According to PET-MAD-S 1.6 (machine-learned potential), V2Sn (Cmcm) (remark: doubtful: the cells may differ in a second way, such as a distortion that only some of them made, so their differences needn't come from the stated change) has a heat of formation of 0.0 eV/atom.
According to PBEsol, cubic CoIrPtTi (F-43m) (remark: without LO-TO splitting) has an ω_max(Γ) of 185 cm^-1.
At the rVV10 level, monoclinic C5H5FBrN (P21/m) (3 GPa) shows a conduction-band effective mass of 1.48 m0.
At the PBEsol+SOC level, tetragonal Cu2DySi2 (I4/mmm) (remark: doubtful: the cells may be in different spin or electronic states, so their differences needn't come from the stated change) shows a density of states N(E) averaged over approximately E_F ± 0.2 eV of 1.584 states/eV per atom and a maximum absolute local orbital moment of 2.824 Bohr magnetons.
At the HSE06+D3 level, monoclinic C10H10Br2O2 (Cc) shows a shortest C nearest-neighbour distance of 1.085 angstrom and a largest C–ligand distance in the first coordination shell of 1.505 angstrom.
According to rev-vdW-DF2, trigonal ordered WVS0.5Se3.5 (P3m1) has a heat of formation of -0.7 eV/atom.
At the PBEsol level, Sr4Zr3O10 (I4/mmm) (-1% uniaxial strain along [110]) shows a mean atomic volume of 15 Å³/atom.
According to r2SCAN, tetragonal ordered TiVSi2As1.5P0.5 (I4mm) has a mean atomic volume of 15 Å³/atom.